DFT results

[r2SCAN, quasi-harmonic to first order] Gd3Pd4 (R-3): mean linear thermal expansion coefficient at 300 K from r2SCAN = 12.37 10⁻⁶/K, average linear thermal expansion coefficient from 300 to 1000 K calculated with r2SCAN = 12.6 10⁻⁶/K, r2SCAN Grüneisen parameter γ at 300 K = 1.79, α_V B_T (300 K, r²SCAN) = 3.49 MPa/K